La$_{2}$NiSn (Pnma); r2SCAN; La 5d projected DOS at the Fermi level (states/eV per La atom): 0.55; La 4f projected DOS at the Fermi level (states/eV per La atom): 0.057; Ni 3d projected DOS at the Fermi level (states/eV per Ni atom): 0.24; Sn 5s projected DOS at the Fermi level (states/eV per Sn atom): 0.011; Sn 5p projected DOS at the Fermi level (states/eV per Sn atom): 0.24
FeMoSi (F$\bar{4}$3m); r2SCAN; Mo 4d projected DOS at the Fermi level (states/eV per Mo atom): 0.023; Fe 3d projected DOS at the Fermi level (states/eV per Fe atom): 0.070; Si 3p projected DOS at the Fermi level (states/eV per Si atom): 0.010
YTiAs (P4/nmm); r2SCAN; Y 4d projected DOS at the Fermi level (states/eV per Y atom): 0.62; Ti 3d projected DOS at the Fermi level (states/eV per Ti atom): 0.86; As 4s projected DOS at the Fermi level (states/eV per As atom): 0.005; As 4p projected DOS at the Fermi level (states/eV per As atom): 0.036
Sc4FeIr (C2/c); r2SCAN; Sc 3d projected DOS at the Fermi level (states/eV per Sc atom): 0.71; Fe 3d projected DOS at the Fermi level (states/eV per Fe atom): 0.72; Ir 5d projected DOS at the Fermi level (states/eV per Ir atom): 0.24
Ba$_{2}$Bi$_{4}$CdLi$_{3}$ (P$\bar{4}$m2); r²SCAN+rVV10; Ba 5d projected DOS at the Fermi level (states/eV per Ba atom): 0.038; Cd 4d projected DOS at the Fermi level (states/eV per Cd atom): 0.00; Bi 6s projected DOS at the Fermi level (states/eV per Bi atom): 0.013; Bi 6p projected DOS at the Fermi level (states/eV per Bi atom): 0.16
Ag$_{5}$InTe$_{6}$ (C2/m); r²SCAN+rVV10; Ag 4d projected DOS at the Fermi level (states/eV per Ag atom): 0.13; In 5s projected DOS at the Fermi level (states/eV per In atom): 0.063; In 5p projected DOS at the Fermi level (states/eV per In atom): 0.091; Te 5s projected DOS at the Fermi level (states/eV per Te atom): 0.013; Te 5p projected DOS at the Fermi level (states/eV per Te atom): 0.60
La$_{2}$PdPt$_{4}$Sb$_{3}$ (P$\bar{4}$m2); r2SCAN; La 5d projected DOS at the Fermi level (states/eV per La atom): 0.55; La 4f projected DOS at the Fermi level (states/eV per La atom): 0.098; Pd 4d projected DOS at the Fermi level (states/eV per Pd atom): 0.29; Pt 5d projected DOS at the Fermi level (states/eV per Pt atom): 0.33; Sb 5s projected DOS at the Fermi level (states/eV per Sb atom): 0.031; Sb 5p projected DOS at the Fermi level (states/eV per Sb atom): 0.36
Ce$_{4}$Rh$_{4}$Si$_{3}$ (C2/c); r2SCAN; Ce 5d projected DOS at the Fermi level (states/eV per Ce atom): 0.39; Ce 4f projected DOS at the Fermi level (states/eV per Ce atom): 1.43; Rh 4d projected DOS at the Fermi level (states/eV per Rh atom): 0.25; Si 3p projected DOS at the Fermi level (states/eV per Si atom): 0.27
V2Pd2Pt (Cmmm); r2SCAN; V 3d projected DOS at the Fermi level (states/eV per V atom): 1.30; Pd 4d projected DOS at the Fermi level (states/eV per Pd atom): 0.36; Pt 5d projected DOS at the Fermi level (states/eV per Pt atom): 0.23
GdOs2 (P63/mmc); r2SCAN; Gd 5d projected DOS at the Fermi level (states/eV per Gd atom): 0.38; Gd 4f projected DOS at the Fermi level (states/eV per Gd atom): 0.039; Os 5d projected DOS at the Fermi level (states/eV per Os atom): 1.01
CoCu$_{2}$Ni$_{6}$ (P$\bar{6}$m2); r2SCAN; Co 3d projected DOS at the Fermi level (states/eV per Co atom): 0.64; Ni 3d projected DOS at the Fermi level (states/eV per Ni atom): 1.07; Cu 3d projected DOS at the Fermi level (states/eV per Cu atom): 0.15
MgNiSi (Pnma); r2SCAN; Ni 3d projected DOS at the Fermi level (states/eV per Ni atom): 0.44; Si 3p projected DOS at the Fermi level (states/eV per Si atom): 0.44